r²SCAN+U predicts that Mn6O5F7 in Amm2 has an elastic constant C11 of 229 GPa, an elastic constant C12 of 74.3 GPa, an elastic constant C13 of 119 GPa, an elastic constant C22 of 159 GPa, an elastic constant C23 of 25.5 GPa and an elastic constant C33 of 376 GPa.

r²SCAN gives Ca₆PdIn₅ in Immm, orthorhombic an elastic constant C44 of 35.3 GPa, an elastic constant C55 of 6.1 GPa and an elastic constant C66 of 37.2 GPa.